Computed values

crystal; space group; method; remark; formation energy [eV/atom]
Ba2TiPtO6; Fm-3m; WC; doubtful: it includes the strain energy of another functional's geometry; -2.38
Ir2RhP3I5Cl; Cm; rVV10; -; -0.50
LaYS2; P4/mmm; r2SCAN+rVV10; -; -2.39
Y5Si2O12; C2/m; r2SCAN meta-GGA; -; -3.48
HfSn2Se6; C2/m; vdW-DF2; -; -0.58
Sn5Ge4Si3; Cm; r2SCAN+SOC; doubtful: it includes the strain energy of another functional's geometry; 0.15
Hf4O; Pm-3m; r2SCAN meta-GGA; -; -1.12
HfSnS2Se2; Cm; HSE06+D3(BJ); -; -1.06
V2ZrN; Cmmm; RPA@r2SCAN; -; -0.76
CuCd2GaS4; I-4; PET-OMAD-S (machine-learned potential); -; -0.62
TaMo3CN; Imm2; r2SCAN meta-GGA; -; -0.36
TiNbGe; P4/nmm; DFT-LDA; doubtful: it includes the strain energy of another functional's geometry; -0.56